Simulation summary

compound; system; functional; remark; result
amorphous In-Zn mixed oxide with a molar In-to-Zn ratio of 1:5; "Zn atom (neighbours O at 1.94, 1.95 and 1.95 Å; nearest metal Zn at 2.81 Å; 2.3 Å from the defect) at an O vacancy (charge +1; the missing O was bonded to 4 Zn; nearest metals Zn at 1.8 Å, Zn at 2.1 Å, Zn at 2.3 Å, Zn at 2.6 Å and Zn at 3.6 Å)"; HSE06 on r2SCAN geometries; "not checked against measurements; a learned potential made the glass; it may ionize in a larger cell; the isotropic part lacks core polarization; this form is never the stable one in HSE06"; "isotropic part of the ⁶⁷Zn hyperfine interaction 140 MHz; smallest-magnitude ⁶⁷Zn A-tensor principal component 132 MHz; intermediate-magnitude principal value of the ⁶⁷Zn hyperfine tensor 134 MHz; zinc-67 principal hyperfine parameter A of largest magnitude 154 MHz"
amorphous In-Ga-Zn oxide (In:Ga:Zn = 1:1:2); "Zn atom (neighbours O at 1.90 and 1.95 Å; nearest metal Ga at 2.82 Å; 1.78 Å from the defect) at an O vacancy holding one H (charge 0; as H on metal; the missing O was bonded to 1 Ga and 3 Zn; nearest metals Zn at 1.8 Å, Ga at 1.8 Å, Zn at 2.9 Å, Zn at 3.4 Å and Zn at 3.4 Å)"; LAK on r2SCAN geometries; "not checked against measurements; a learned potential made the glass; the isotropic part lacks core polarization; this form is never the stable one in HSE06"; "isotropic part of the ⁶⁷Zn hyperfine interaction 255 MHz; smallest-magnitude ⁶⁷Zn A-tensor principal component 241 MHz; intermediate-magnitude principal value of the ⁶⁷Zn hyperfine tensor 248 MHz; zinc-67 principal hyperfine parameter A of largest magnitude 274 MHz"
am-InGaZnO4; "Zn atom (neighbours O at 1.90, 1.90, 1.97 and 2.12 Å; nearest metal Zn at 2.78 Å; 4.67 Å from the defect) at an O vacancy (charge +1; the missing O was bonded to 2 Ga and 1 Zn; nearest metals Ga at 2.3 Å, Zn at 2.7 Å, Ga at 3.2 Å, Ga at 3.3 Å and Zn at 3.5 Å)"; LAK on r2SCAN geometries; "not checked against measurements; a learned potential made the glass; the isotropic part lacks core polarization; this form is never the stable one in HSE06"; "isotropic part of the ⁶⁷Zn hyperfine interaction -15.1 MHz; smallest-magnitude ⁶⁷Zn A-tensor principal component -14.0 MHz; intermediate-magnitude principal value of the ⁶⁷Zn hyperfine tensor -14.5 MHz; zinc-67 principal hyperfine parameter A of largest magnitude -16.8 MHz"
amorphous In-Zn mixed oxide with a molar In-to-Zn ratio of 1:2; metal with the most spin at an O vacancy (charge +1); LAK on r2SCAN geometries; "not checked against measurements; a learned potential made the glass; the isotropic part lacks core polarization; such forms are almost never the stable ones; most sites may ionize in a larger cell"; "isotropic ⁶⁷Zn hyperfine coupling (mean over 5 sites where that is Zn) 174 MHz; isotropic ⁶⁷Zn hyperfine coupling (lowest of 5 sites where that is Zn) 97.0 MHz; isotropic ⁶⁷Zn hyperfine coupling (highest of 5 sites where that is Zn) 287 MHz; scatter (1σ) of the isotropic ⁶⁷Zn hyperfine coupling (over 5 sites where that is Zn) 78 MHz"
amorphous phase of In-Ga-Zn-O with 3:2:1 cation stoichiometry; "Zn atom (neighbours O at 1.87, 1.91 and 2.06 Å; nearest metal Ga at 2.66 Å; 1.68 Å from the defect) at an O vacancy holding one H (charge 0; as H on metal; the missing O was bonded to 1 Ga and 3 Zn; nearest metals Zn at 1.7 Å, Ga at 1.8 Å, Zn at 2.0 Å, In at 3.2 Å and Ga at 3.5 Å)"; r²SCAN; "not checked against measurements; a learned potential made the glass; the isotropic part lacks core polarization; this form is never the stable one in HSE06"; "isotropic part of the ⁶⁷Zn hyperfine interaction 146 MHz; smallest-magnitude ⁶⁷Zn A-tensor principal component 132 MHz; intermediate-magnitude principal value of the ⁶⁷Zn hyperfine tensor 139 MHz; zinc-67 principal hyperfine parameter A of largest magnitude 167 MHz"
amorphous In-Zn mixed oxide with a molar In-to-Zn ratio of 1:3; "Zn atom (neighbours O at 1.90, 1.91 and 1.99 Å; H at 1.70 Å; nearest metal Zn at 2.78 Å; 1.7 Å from the defect) at an O vacancy holding two H (charge +1; as two H on metals; the missing O was bonded to 2 In and 2 Zn; nearest metals Zn at 1.8 Å, Zn at 2.4 Å, In at 2.5 Å, In at 2.6 Å and Zn at 2.7 Å)"; HSE06 on r2SCAN geometries; "a learned potential made the glass; the structure isn't a minimum in HSE06; the isotropic part lacks core polarization; this form is never the stable one in HSE06"; "isotropic part of the ⁶⁷Zn hyperfine interaction -73.6 MHz; smallest-magnitude ⁶⁷Zn A-tensor principal component -60.3 MHz; intermediate-magnitude principal value of the ⁶⁷Zn hyperfine tensor -69.5 MHz; zinc-67 principal hyperfine parameter A of largest magnitude -90.9 MHz"
amorphous phase of In-Ga-Zn-O with 1:3:2 cation stoichiometry; "Zn atom (neighbours O at 1.92, 1.92, 1.96 and 2.00 Å; nearest metal Zn at 2.80 Å; 2.57 Å from the defect) at an O vacancy (charge +1; the missing O was bonded to 2 In, 1 Ga and 1 Zn; nearest metals In at 1.7 Å, Ga at 1.8 Å, Zn at 2.6 Å, In at 2.6 Å and Ga at 3.7 Å)"; r²SCAN; "not checked against measurements; a learned potential made the glass; the isotropic part lacks core polarization; this form is never the stable one in HSE06"; "isotropic part of the ⁶⁷Zn hyperfine interaction -9.7 MHz; smallest-magnitude ⁶⁷Zn A-tensor principal component -8.6 MHz; intermediate-magnitude principal value of the ⁶⁷Zn hyperfine tensor -9.8 MHz; zinc-67 principal hyperfine parameter A of largest magnitude -10.7 MHz"
amorphous In-Ga-Zn oxide (In:Ga:Zn = 1:2:1); "Zn atom (neighbours O at 1.94, 1.97, 2.01 and 2.05 Å; nearest metal In at 2.96 Å; 4.78 Å from the defect) at an O vacancy holding two H (charge +1; as H2; the missing O was bonded to 1 In, 1 Ga and 1 Zn; nearest metals Ga at 2.0 Å, Zn at 2.0 Å, In at 2.9 Å, Ga at 3.1 Å and Ga at 3.2 Å)"; r²SCAN; "not checked against measurements; a learned potential made the glass; the isotropic part lacks core polarization; this form is never the stable one in HSE06"; "isotropic part of the ⁶⁷Zn hyperfine interaction 12.7 MHz; smallest-magnitude ⁶⁷Zn A-tensor principal component 11.9 MHz; intermediate-magnitude principal value of the ⁶⁷Zn hyperfine tensor 12.3 MHz; zinc-67 principal hyperfine parameter A of largest magnitude 13.8 MHz"